At the HSE06 on r2SCAN geometries level, an O atom (bonded to 1 In, 1 Ga and 1 Zn; 3.44 Å from the defect) at interstitial H (charge -1; as H on metal; nearest metals In at 1.8 Å, Ga at 3.0 Å, Ga at 3.0 Å, In at 3.0 Å and Zn at 3.1 Å) in low-density a-InGaZnO4 (ρ = 4.75 g/cm³) (remark: such values missed their lab check; a learned potential made the glass; usually not the lowest form at this charge) shows an oxygen-17 quadrupolar coupling C_Q of 5.55 MHz.